Simulation summary

| formula | space group | case | method | calculated VBM–CBM gap [eV] |
|---|---|---|---|---|
| K2CuMnF6 | #36 | - | r²SCAN+U | 0.43 |
| RbCo2F6 | #216 | - | r²SCAN+U | 0.94 |
| CuSi4P3 | Amm2 | - | HSE06 with spin-orbit coupling | 0.20 |
| NaLa2TaO6 | #146 | - | DD-r²SCANH with spin-orbit coupling | 6.82 |
| Sr2NbO3N | #39 | - | r²SCANh | 2.33 |
| Cs2PtHg | P-3m1 | - | DFT-PBE | 0.00 |
| CaNi4B | #191 | - | DFT (r2SCAN) | 0.00 |
| TlAlF6 | #91 | - | DD-r²SCANH with spin-orbit coupling | 9.10 |
| Th2SbON | #119 | - | r²SCANh | 1.21 |
| CsBiSI2 | #11 | - | hybrid DFT (HSE06) | 2.24 |
| MgBe2Al(PO4)3 | #5 | - | hybrid DFT (HSE06) | 7.30 |
| BaAl2GeSi | #123 | spin polarization neglected | DFT (r2SCAN) | 0.00 |